Simulation summary

- Ta3NbNi12 (P4/mmm): r2SCAN E_form -0.32 eV per atom
- Al4BiSb3 (I-42m): r2SCAN+rVV10 E_form -0.17 eV per atom
- Cs3K2Ti8O18 (Pm): r2SCAN E_form -2.99 eV per atom
- Pb2MgZn7Sn2O8 (P1), no spin: r2SCAN+rVV10 E_form -1.34 eV per atom
- MgZnBe2Te4 (Pc): r2SCAN E_form -0.61 eV per atom
- Ga2Al4O9 (C2/m): HSE06 E_form -2.75 eV per atom
- Hg2Br3F (C2/m): r2SCAN+rVV10 E_form -0.79 eV per atom
- Ra3TeO6 (P-1): HSE06 E_form -2.17 eV per atom
- Cu2MgHfO4 (P2/m): r2SCAN E_form -2.30 eV per atom
- V2Mo2O11 (Cc): r2SCAN E_form -2.24 eV per atom
- Sc2TiC2 (P-3m1): r2SCAN E_form -0.71 eV per atom
- Fe3CoAs8 (P2/m): r2SCAN E_form -0.18 eV per atom